Calculated properties

V2Te2O7F2 [P-1]
functional: Boltzmann equation in r2SCAN+U+rVV10
remark: without scattering by spins
κ_lat along the lowest-conductivity axis (T = 300 K, BTE, r²SCAN+U): 1.08 W m-1 K-1
κl,avg (300 K, phonon BTE, r2SCAN+U): 2.03 W m-1 K-1

monoclinic Ca5MnCl12 [C2/m]
functional: Boltzmann equation in r2SCAN+U+rVV10
remark: without scattering by spins
κ_lat along the lowest-conductivity axis (T = 300 K, BTE, r²SCAN+U): 0.61 W m-1 K-1
ratio of κph along the most conductive direction to that along the least conductive (300 K, Boltzmann equation, r²SCAN+U): 5.77
average lattice thermal conductivity at room temperature (dispersion-corrected r2SCAN+U): 2.5 W m-1 K-1

cubic Mg3NiO4 [Pm-3m], temperature: 300
functional: Boltzmann equation in r2SCAN+U
remark: without scattering by spins
κ_lat along the lowest-conductivity axis (T = 300 K, BTE, r²SCAN+U): 39.15 W m-1 K-1
ratio of κph along the most conductive direction to that along the least conductive (300 K, Boltzmann equation, r²SCAN+U): 1.00